Calculated properties

With PBE0, we obtain for stannite Cu2HgGeS4 in I-42m (-0.5% biaxial strain in the (110) plane) a computed lowest direct bandgap of 1.768 eV. In experiments on unstrained Cu2HgGeS4 (high-temperature orthorhombic, Pmn21), the band gap is 1.6 eV.
With TM, we obtain for N2OTi2 in I4/mmm a ΔEf of -1.9 eV atom⁻¹.
Calculations on ordered CaGe0.5Si0.5 in Amm2 with PET-MAD-S 1.6 (machine-learned potential) yield a frequency of the lowest Γ-point optical mode (negative values denote imaginary frequencies) of 106.9 cm^-1.
With HSE06, we obtain for BLuPt3 in P4mm an average DOS within approximately ±0.2 eV of the Fermi level of 0.139 states/eV per atom.
With PET-MAD-S 1.6 (machine-learned potential), we obtain for AgS2Y in P-421m an average volume per atom of 22 A^3/atom.
Calculations on AuBrCO in Pmmn with HSE06+D3 yield a frequency of the lowest Γ-point optical mode (negative values denote imaginary frequencies) of 13.21 cm^-1.
With r²SCAN+rVV10, we obtain for Co4RhTa in F-43m a ΔEf of -0.2 eV atom⁻¹.
Calculations on MgPd5 in Cmmm (at a pressure of 4.5 GPa) with PBEsol yield a frequency of the lowest Γ-point optical mode (negative values denote imaginary frequencies) of 132.2 cm^-1.